Calculated properties

| crystal | case | theory | remark | ΔE_inc, negative for favorable incorporation [eV] |
|---|---|---|---|---|
| clean (110) surface of GaP | reaction As (adatom) + P (top layer) → As (top layer) + P (adatom) (incorporation of an adatom), in-plane supercell area of 1.25 nm² | rev-vdW-DF2//r2SCAN+rVV10 | not checked against measurements | 0.20 |